DFT results

crystal; symmetry; method; remark; mixing energy relative to Ga₅P₄As and Ga₅P₄Sb in the R3m structure [meV per atom]
Ga10P8SbAs; Pm; RPBE; doubtful: it includes the strain energy of another functional's geometry; 1.566